Calculations on Au8In3Ga2 [C2/m] with r²SCAN yield a Re(ε) at 633 nm of -22 and an optical dielectric constant (imaginary part, 633 nm) of 20.
With r²SCAN+U+rVV10, we obtain for NiI$_{2}$F$_{2}$ [Cmmm, #65] a Re(ε) at 633 nm of -3.4 and an optical dielectric constant (imaginary part, 633 nm) of 2.5.
Calculations on the Pt-Au-Zn compound Pt$_{4}$AuZn$_{10}$ [R$\bar{3}$m, #166] with r²SCAN yield a Re(ε) at 633 nm of -20 and an optical dielectric constant (imaginary part, 633 nm) of 14.
Calculations on the Hf-Ni-Zn-Al compound HfNiZnAl [F$\bar{4}$3m, #216] with r²SCAN yield a Re(ε) at 633 nm of 1.0 and an optical dielectric constant (imaginary part, 633 nm) of 16.